{"formula": "cubic Au1 Li3", "sg": "Fm3̄m", "case": "uniaxial [001] strain of +1.5%", "xc": "r²SCAN", "tension-positive uniaxial stress [GPa]": 0.119}
{"formula": "tetragonal Ge1 Si1 Sn2", "sg": "P4̄m2", "case": "uniaxial [001] strain of +3%", "xc": "GGA-PBEsol", "remark": "doubtful", "tension-positive uniaxial stress [GPa]": 2.020}
{"formula": "sphalerite (zinc sulfide)", "case": "uniaxial [111] strain of +1.5%", "xc": "GGA-PBEsol", "remark": "doubtful", "tension-positive uniaxial stress [GPa]": 1.710}